compound; space group; functional; result
Ti2VPtN; P4/mmm; PET-OMAD-S (machine-learned potential); atomic volume 12.7 Å³/atom
MgHg2ZnTe4; P3m1; r2SCAN0; computed band-gap energy 1.73 eV